Within r2SCAN+rVV10, a (100)-oriented surface of monoclinic IrBi2 [P21/c] (Bi-terminated, with Ir beneath) is found to have a tensile surface stress τ averaged over in-plane directions of 0.5 N/m.
A (131)-oriented surface of orthorhombic MnPd3Pt2 [Cmmm] (MnPd3Pt2-terminated, with MnPd3Pt2 beneath) was studied in r²SCAN, where its tensile surface stress τ averaged over in-plane directions equals 2.6 N/m.
Within r²SCAN, a (111)-oriented surface of L21 Co2TaGa (terminated by a half-occupied layer of Ga, with Co beneath) is found to have a tensile surface stress τ averaged over in-plane directions of 1.8 N/m.
A (11-20)-oriented surface of rhombohedral cesium nonachlorodithallate(III) [R-3c] (terminated by 2 Cl, with 2 Cs beneath) was studied in r2SCAN+rVV10, where its tensile surface stress τ averaged over in-plane directions equals 0.0 N/m.